Computed values

Crystal  System  Method  Remark  Si 2p3/2 binding energy (referenced to the vacuum level of the adsorbate-free surface, calibrated to one measured line) [eV]  Si 2p3/2 binding energy shift relative to the substrate peak [eV]  Si 2p3/2 initial-state shift vs. the substrate line [eV]  ΔBE_final(Si 2p3/2) vs. substrate peak [eV]
fluorine-passivated Si(100)-2×1 surface with a single F on every dimer atom  surface Si atom (bonded to H and 3 Si; 1.5 Å below the adsorbate-free surface's top heavy atom) beside reacted SiHMe3 (split into C3H9FSi (with F from the slab, with no bond to the surface) and H (on Si)), surface concentration Γ = 0.85 nm⁻²  r²SCAN ΔSCF on r²SCAN+rVV10 geometries  its lab check passed, but had no case like this; other products may be lower  105.70  0.16  -0.11  0.27